hybrid DFT (HSE06) run on 4H-silicon carbide, Cl–B complex (ClC–BSi), energetically preferred configuration in each charge state (remark: not checked against measurements) finished: relaxation volume (charge 0) = 5.2 Å³, slope of the formation energy with tensile biaxial strain in the (001) plane (charge 0) = -187 meV/%, slope of the formation energy with tensile strain under uniaxial stress along [100] (charge 0, minimum over orientations) = -109 meV/%, slope of the formation energy with tensile strain under uniaxial stress along [100] (charge 0, maximum over orientations) = -46 meV/%
DFT (r2SCAN) run on orthorhombic ZrSi2 (zirconium disilicide) (space group Cmcm), interstitial P (P_i), alternative low-energy site, P replacing and ejecting Si, coordinated by 3 Si and 4 Zr, displaced Si host atoms, 0.36 Å from closest ideal Si position (remark: rough, from a coarse k-mesh) finished: relaxation volume = 15.5 Å³
DFT (r2SCAN) run on hexagonal lanthanum oxide (space group P-3m1), interstitial Pt (Pt_i), ground-state configuration along the migration path (remark: a rival form or path lies close; not checked against measurements) finished: relaxation volume (charge +2, Fermi level at the valence band top) = 28.2 Å³, relaxation volume (charge +2, Fermi level at the conduction band bottom) = 28.8 Å³
DD-r2SCAN run on zircon-type hafnium silicate, Ti–P complex (TiHf–PSi), energetically preferred configuration in each charge state (remark: not checked against measurements) finished: relaxation volume (charge +1, Fermi level at the valence band top) = -8.7 Å³, relaxation volume (charge +1, Fermi level at the conduction band bottom) = -4.8 Å³, slope of the formation energy with tensile biaxial strain in the (001) plane (charge +1, Fermi level at the valence band top) = 192 meV/%, slope of the formation energy with tensile strain under uniaxial stress along [100] (charge +1, Fermi level at the valence band top, minimum over orientations) = 87 meV/%, slope of the formation energy with tensile strain under uniaxial stress along [100] (charge +1, Fermi level at the valence band top, maximum over orientations) = 95 meV/%
hybrid DFT (HSE06) run on θ-alumina (space group C2/m), vacancy–S complex (VO–SO), ground-state configuration along the migration path (remark: not checked against measurements) finished: relaxation volume (charge 0) = 7.9 Å³
hybrid DFT (HSE06) run on rhombohedral LaAlO3 (space group R-3c), Mg on Al's site next to N on O's site, in its lowest form at each charge (remark: rough, as the host's stress is far from linear; not checked against measurements) finished: relaxation volume (charge +3, Fermi level at the valence band top) = 18.5 Å³, relaxation volume (charge +3, Fermi level at the conduction band bottom) = 14.1 Å³
DD-r2SCAN run on m-hafnium oxide, Ba–Al complex (BaHf–AlHf), energetically preferred configuration in each charge state (remark: not checked against measurements) finished: relaxation volume (charge -3, Fermi level at the valence band top) = 18.1 Å³, relaxation volume (charge -3, Fermi level at the conduction band bottom) = 14.4 Å³, slope of the formation energy with tensile biaxial strain in the (001) plane (charge -3, Fermi level at the valence band top) = -288 meV/%, slope of the formation energy with tensile strain under uniaxial stress along [100] (charge -3, Fermi level at the valence band top) = -239 meV/%
HSEsol run on α-quartz SiO2 (space group P3221), C on O's site next to interstitial Cu, in its lowest form at each charge (remark: the spin is unsure; not checked against measurements) finished: relaxation volume (charge +1, Fermi level at the valence band top) = 17.9 Å³, relaxation volume (charge +1, Fermi level at the conduction band bottom) = 34.5 Å³